Calculated properties

| crystal | symmetry | case | method | remark | result |
|---|---|---|---|---|---|
| OsAl | Pm-3m | Mn migration by the vacancy mechanism, on Al's site, paired with a vacancy of Al | r²SCAN | this method missed its lab check | diffusion activation energy at constant vacancy concentration 5.03 eV |
| amorphous In-Ga-Zn oxide (In:Ga:Zn = 1:4:1) | - | O atom (neighbours Ga at 1.86 Å (which has 4 O), Ga at 1.87 Å (4 O), Zn at 2.32 Å (5 O), In at 2.42 Å (4 O); 3.23 Å from the defect) at an O vacancy (charge 0; the missing O was bonded to 1 In and 1 Ga; nearest metals Ga at 1.6 Å, In at 1.7 Å, Ga at 2.8 Å, Zn at 3.0 Å and Ga at 3.7 Å), 1 eV broadening, energy scale calibrated to ZnO's measured peak | r2SCAN with a full core hole | not checked against measurements; a learned potential made the glass | σ_peak (O K-edge absorption, 1st of 2 peaks) 1.28 Mb; X-ray absorption cross-section σ at the 2nd of 2 O K-edge peaks 1.05 Mb |
| Ge monovacancy near the interface between GeO2 and Ge(001) | - | 0.9 Å into the Ge from interface 1, at a site bonded to 2 Ge + 2 O | HISS | one site in one model; the defect moves or rebonds away from this site; includes a wider rearrangement of the stack; the carrier is trapped on other atoms nearby; not converged with the cell's size; the same calculation in HSE06 missed its lab check | U_eff (q = -1) -0.84 eV |
| fragmentation of adsorbed CH3N(CH)CH2CH2N(CH3)CH3 into CH3N(CH3)CH2CH2NCH3 and CH adspecies on Al-terminated Ni2Al3(10-11) | - | - | rev-vdW-DF2 | this method missed its lab check | Ea from the adsorbed reactant 0.79 eV |
| Si(001)-(2×1) surface terminated with hydrogen except at the reaction site | - | band of the scissor of GeH2 bonded to two Ge (one mode per cell) at the reacting site after the step Ge2H6(g) → Ge2H5* + H* (at the two atoms of one dimer (bare Si and bare Ge)), 2.4 nm² surface cell | GGA-PBEsol | the product may have lower forms | harmonic normal-mode frequency 822 cm^-1 |
| product complex of the gas-phase reaction Hf(MeCp)2(CH3)2 + Si(NH2)4 → Hf(MeCp)(CH3)2(NH2) + Si(NH2)3(cyclo[C(CH3)CHCHCHCH]) | - | singlet; second reactant: a molecular model of an amino group; surface modeled: silicon nitride | ωB97X-D3(BJ) | - | entropy change from the isolated reactants at 298 K and 1 bar -198.6 J/(mol K); hafnium–nitrogen interatomic distance (shorter additional reactant–reactant bond) 2.40 Å; Hf–N Mayer bond order (shorter extra bond linking the reactants) 0.43; Hf···N separation in the longer of the additional bonds joining the reactants 2.41 Å; Hf-N Mayer bond index for the longer of the additional bonds between the reactant fragments 0.46; Hirshfeld group charge Q of the atoms originating from the first reactant -0.18 e |
| GaN(0001), with NH2 on three in four of the top Ga atoms and NH3 on the rest | - | etch step *Ga + *NH2 + HF(g) + HF(g) → *Ga-F + HF(g) + NH3(g) (HF turning NH2 into NH3, with a second HF as the proton's relay), 1.05 nm² cell | RPBE//r2SCAN+rVV10 | not checked against measurements; includes a rearrangement after desorption; the polar slab has an unscreened field | energy required to desorb both product molecules into the gas phase -2.20 eV |
| amorphous gallium-zinc oxide (2:1 Ga:Zn) | - | Ga atom (neighbours O at 1.81, 1.81, 1.82 and 2.00 Å; nearest metal Ga at 2.76 Å; 2.07 Å from the defect) at an O vacancy (charge +2; the missing O was bonded to 2 Ga and 1 Zn; nearest metals Ga at 2.1 Å, Zn at 2.1 Å, Ga at 2.5 Å, Zn at 2.8 Å and Ga at 3.1 Å) | HSE06 on r2SCAN geometries | such values missed their lab check; a learned potential made the glass; includes a lasting rearrangement of the glass | ⁷¹Ga quadrupole coupling constant (C_Q) 42.0 MHz; EFG tensor asymmetry 0.39 |